DFT results

When a 10-µm-thick wurtzite GaN drift layer doped at 7×10¹⁵ cm⁻³ is calculated with VASP (PBE), the BV is 1220 V, the log10 tunneling leakage at breakdown is -2.20 A/cm² and the electron drift velocity under breakdown conditions is 1.12 10⁷ cm/s.